{"compound": "gaseous RhO", "system": "name: rhodium monoxide", "method": "ωB97M-V//ωB97X-D3(BJ)", "cation relaxation energy (E_relaxed − E_neutral geometry) [eV]": -0.10, "anion relaxation energy (E_relaxed − E_neutral geometry) [eV]": 0.00}
{"compound": "gaseous SiH2(OMe2)", "system": "name: (dimethyl ether)dihydridosilicon", "method": "ωB97M-V//ωB97X-D3(BJ)", "cation relaxation energy (E_relaxed − E_neutral geometry) [eV]": -0.76}